{"compound": "Cs2Sc2PaSe6", "space_group": "No. 12", "method": "r2SCAN+rVV10", "elastic constant (C46) [GPa]": 6.6}
{"compound": "lanthanum zirconate", "space_group": "No. 12", "method": "r²SCAN", "elastic constant (C11) [GPa]": 223, "elastic constant (C12) [GPa]": 96.2, "elastic constant (C13) [GPa]": 92.9, "elastic constant (C22) [GPa]": 113, "elastic constant (C23) [GPa]": 77.4, "elastic constant (C33) [GPa]": 130}